First-principles data

At the r²SCAN level, orthorhombic Y$_3$RuO$_7$ [C222$_1$, no. 20] shows a largest local moment of 1.56 Bohr magnetons, a magnetisation μ$_{0M}$ of 0.00 T and an energy of the lowest non-ferromagnetic order relative to the ferromagnetic state of -15 meV per magnetic atom.
According to r²SCAN+rVV10, rhombohedral ScIn$_2$Se$_4$ [R$\bar{3}$m, no. 166] has an enthalpy of formation of -1.0 eV/atom.
According to r²SCAN, ZrFe3Si2 [C2/m] has a volume of 14 Å3/atom.
At the r²SCAN level, Cr3Al2C [P4132] (no spin) shows a crystal density of 5.52 g/cm³, a cohesive energy of 4.16 eV/atom and an electronic density of states at the Fermi level N(E$_F$) of 0.939 per eV per atom.